{"compound": "Ca2MgAu2", "space_group": "Immm", "method": "DFT (LDA)", "average DOS within approximately ±0.2 eV of the Fermi level [states/eV per atom]": 0.536}
{"compound": "Pd3GeSe5", "space_group": "R3", "method": "r²SCAN-L", "formation energy [eV per atom]": -0.24}